DFT results

We ran GGA-PBEsol on CsRbPtH2 (R3m) and found that its bulk modulus is 14 GPa. We ran optB88-vdW on InSb3STeSe4 (Cm) and found that its effective mass of electrons is 0.30 m₀. We ran PET-OMAD-S+D3(BJ) (machine-learned potential) on wurtzite BeO (ε_biax = -1% in the (101̄0) plane) and found that its strain energy Es is 2.106 meV/atom and its average of the two in-plane principal stresses (tension taken as positive) is -5.112 GPa. When rhombohedral CuGaLaNi (R3m) is calculated with SevenNet-0 (machine-learned potential) (remark: without LO-TO splitting), the highest Γ-point phonon frequency is 219 1/cm.